First-principles data

## Mo(110), with half a layer of O in threefold hollows (2×1), surface O atom (bonded to 3 Mo, and to Ti of the adsorbate; 0.1 Å above the adsorbate-free surface's top heavy atom) beside reacted TiCl4 (split into Cl2Ti (on Mo and O) and 2 × Cl (on Mo)), coverage 0.89 per nm²
r²SCAN ΔSCF on r²SCAN+rVV10 geometries results
remark: its lab check passed, but had no case like this; other products may be lower
O 1s core-electron binding energy (CEBE) from E_F on a scale anchored to one measured line: 531.00 eV

## amorphous SiO₂ with 4.1 OH/nm², RuO4 adsorbed on a full inhibitor layer of CF3COOH (bound by CF3COOH + OH* → C2O2F3* + H2O; 3.4 per nm²), 1.45 nm² supercell
transition-state theory on rev-vdW-DF2//r²SCAN+rVV10 results
remark: not checked against measurements; one patch of a glass that a learned potential made; the slab has a lower form; with estimated vibrations
decadic logarithm of the molecular desorption rate constant in s⁻¹ at 150 °C: 12.9

## underdense amorphous InGaZnO₄ of density 5.24 g/cm³, O atom (bonded to 1 In, 1 Ga and 1 Zn; 3.39 Å from the defect) at an O vacancy (charge 0; the missing O was bonded to 2 In, 1 Ga and 1 Zn; nearest metals Ga at 1.6 Å, Zn at 1.7 Å, In at 2.5 Å, In at 3.2 Å and Ga at 3.8 Å)
LAK on r²SCAN geometries results
remark: such values missed their lab check; a learned potential made the glass
¹⁷O quadrupole coupling C_Q (eQV_zz/h): 4.82 MHz

## pristine Ru(0001), N atom (in C6H18N3Si; bonded to 2 C and Si, and to Ru of the surface; one of 2 alike) of reacted SiH(NMe2)3 (split into C6H18N3Si (on Ru) and H (on Ru)), surface concentration Γ = 0.99 nm⁻²
r²SCAN on r²SCAN+rVV10 geometries results
remark: other products may be lower
N Bader charge (ground state): -1.41 e
q_Bader(N) with the core hole (hole charge included): -1.29 e
screening electrons gained by the adsorbate with the core hole (Bader count, which overstates charge transfer): 0.66

## cubic Cu (space group Fm3̄m), decohesion at a (111) layer of yttrium atoms substituting for copper, Y coverage 4.52 atoms nm⁻² or 1 per 4 primitive 1×1 cells, no net cell charge, cleavage through a 2.06 Å interlayer gap
DFT (r2SCAN) results
remark: not checked against measurements
change in unrelaxed cleavage energy per Y atom with respect to the pristine crystal: -1.44 eV
theoretical cohesive strength for rigid-block separation: 10.5 GPa
relative change in cohesive strength (peak traction) vs. the pure crystal: -52.7 %

## HI adsorbed on Al/Co-terminated CoAl(110)
RPBE//rev-vdW-DF2 results
remark: the same calculation in rev-vdW-DF2 missed its lab check
adsorption energy E_ads (negative = bound): -0.14 eV

## β-Si₃N₄(0001) covered with NH₂ (6.0 nm⁻²) and NH (6.0 nm⁻²), band of the antisymmetric N-H stretch of hydrogen-bonded NH2 bonded to Si (the lower in wavenumber of 2 such; 3 modes per cell) at the reacting site after the step N-MoF5* + N2H4 → N-MoF4(NHNH2)* + HF (earlier: MoF6 binds at N-H and loses F as HF; one surface proton had also moved), cell area 1.5 nm²
rev-vdW-DF2 results
remark: such values missed their lab check in r2SCAN+rVV10; the product may have lower forms
intensity-weighted band centre (harmonic): 3452 cm-1

## aqueous cleavage of the Si-H bond of SiH-H on an edge of a ten-atom cage cut from silicon and capped with H, as on a (100) face (a cluster model of silicon) by OH⁻, 3 extra explicit H2O, [etchant] = 1 M, associative pathway
PBE0-D3(BJ)/SMD//B3LYP-D4 results
remark: this method missed its lab check; in ωB97M-V/SMD it lies below a neighboring minimum, so is no barrier from that side
ΔG(separated reactants → H-transfer TS3) at 25 °C: 45.2 kJ/mol

## surface reaction CH₃CCH₃* → CH₃CCH₂* + H* on the Al-terminated γ-TiAl(110) surface
optB88-vdW//rev-vdW-DF2 results
remark: not checked against measurements
reaction energy E_rxn, non-interacting separate adsorbates: -0.44 eV

## Cl-terminated Ge(111) (one Cl per surface Ge atom), etch step (*Ge)3GeCl + NH3(g) → (*Ge)3Ge(NH2) + HCl(g) (NH3 replacing Cl), 1.25 nm² surface cell
r²SCAN+rVV10 results
remark: this method missed its lab check on barriers; other bonds change too
activation energy from the adsorbed state: 0.68 eV
saddle-point energy relative to the separated-reactant asymptote: 0.54 eV
reverse barrier from an intermediate: 0.42 eV
overall E_a (max. rise from any state to a later one, incl. desorption): 0.73 eV

## H dissociation step SiH₃OC(CH₃)(CHC(CH₃)(O))(ad) → SiH₂OC(CH₃)(CHC(CH₃)(O))(ad) + H(ad) on the Si-terminated IrSi(011) slab (bulk cell with b < a < c)
rev-vdW-DF2 results
remark: not checked against measurements; a lower, chelated state may have been missed
reaction energy E_rxn, non-interacting separate adsorbates: -2.10 eV

## surface-hydroxylated m-HfO₂(1̄11) (2.3 OH_t and 2.3 OH_br per nm²), B atom (bonded to 3 Cl, and to O of the surface) of intact adsorbed BCl3, surface concentration Γ = 0.76 nm⁻²
r²SCAN+rVV10 results
remark: a bond of the surface opens
minimum B–Cl bond length: 1.83 Å
distance from B to its farthest bonded Cl neighbor: 2.04 Å
B–O bond length to the surface: 1.38 Å
height above the topmost non-hydrogen atom of the adsorbate-free surface: 0.6 Å

## Si, interstitial hydrogen next to a substitutional tin impurity, overall spin moment 1 μB when the defect charge is 0, 0 μB when it is -1
HISS results
remark: one charge is never the lowest (negative U); such values missed their lab check
FWHM at 0 K of the luminescence from electron capture by a centre of charge 0: 0.13 eV
0 K emission peak width (FWHM) for capture of a VBM hole by the -1 charge state: 0.11 eV

## hydroxyl-covered (0001) face of alpha-Al₂O₃ bearing 15.3 bridged OH groups per square nanometre, surface O atom (bonded to 2 Al, and to Al of the adsorbate; accepting an H bond from O; level with the adsorbate-free surface's top heavy atom; one of 2 alike) beside the adsorbed product of the step O-H* + O-AlMe(OiPr)* → (O)2Al(OiPr)* + CH4 (earlier: AlMe2(OiPr) monomer binds at O-H and loses Me as CH4), surface concentration Γ = 0.73 nm⁻²
r²SCAN ΔSCF on r²SCAN+rVV10 geometries results
remark: its lab check passed, but had no case like this; the product may have lower forms
BE(O 1s) relative to E_vac of the surface prior to adsorption (single-line experimental calibration): 533.98 eV
O 1s relative binding energy (substrate line set to zero): -0.26 eV
ΔBE_initial(O 1s) vs. substrate peak: -0.60 eV
final-state term of ΔE_B(O 1s) relative to the substrate peak: 0.34 eV

## amorphous In-Ga-Zn oxide (In:Ga:Zn = 1:1:2), Zn atom (bonded to 4 O at 1.91 to 2.09 Å), defect-free, quenched sample 2
r²SCAN with semicore states results
remark: such values missed their lab check; a learned potential made the glass; the sign means little, as η is near 1
⁶⁷Zn quadrupole coupling C_Q (eQV_zz/h): 29.9 MHz

## annealed O adlayer on CsCl-type NiAl(110), randomly deposited, areal density 7.5 atoms/nm², mean value from 2 model surfaces, 93 Å² per periodic surface cell
DFT (r2SCAN) results
remark: not checked against measurements
fraction of reflected electrons with conserved in-plane wavevector: 0.32
fraction of electrons undergoing interband reflection: 0.14